First-principles data

Within r2SCAN ΔSCF on r2SCAN+rVV10 geometries, a C atom (in C6H14NSi; bonded to 2 H and 2 C; one of 2 alike) of the adsorbed product of the step O-H* + SiMe3(NC4H8) → O-SiMe2(NC4H8)* + CH4 on non-crystalline SiO2 carrying 4.1 OH per nm² of surface (coverage 0.69 per nm²) (remark: not checked against measurements; one small patch, and a learned potential made the glass; the surface is metastable, as it has a lower form; the product may have lower forms) is found to have a core-level C 1s binding-energy shift (relative to C bonded to 2 H and 2 C in gaseous SiMe3(NC4H8)) of -0.11 eV, an initial-state part of the C 1s shift (relative to C bonded to 2 H and 2 C in gaseous SiMe3(NC4H8)) of 0.58 eV and a final-state (screening) part of the C 1s shift (relative to C bonded to 2 H and 2 C in gaseous SiMe3(NC4H8)) of -0.69 eV.